Calculated properties

r²SCAN predicts that an In atom (neighbours O at 2.02, 2.03, 2.09 and 2.11 Å; nearest metal Zn at 2.97 Å; 2.18 Å from the defect) at an O vacancy (charge +2; the missing O was bonded to 2 In and 1 Zn; nearest metals In at 2.2 Å, Zn at 2.3 Å, In at 2.4 Å, Ga at 3.2 Å and In at 3.5 Å) in InGaZnO₄ (amorphous, low density, 4.75 g/cm³) (remark: such values missed their lab check, which had only other elements; a learned potential made the glass; includes a lasting rearrangement of the glass) has a QCC C_Q for In-115 of 326 MHz and a quadrupolar asymmetry parameter ηQ of 0.52.